DFT results

[HISS] intact Si-O bond near the interface of HfO2/SiO2 on Si-strained Si0.75Ge0.25(001), 1.7 Å into the amorphous SiO2 from interface 1, the upper (001) face of Si0.75Ge0.25 against SiO2, total charge 0, reaction: among the atoms of Si-O + H2, a step that breaks Hf-H and H-H and forms O-H and Si-H (remark: one path at one site in one model; not checked against measurements): energy difference between final and initial states, E_f − Ei = 2.02 eV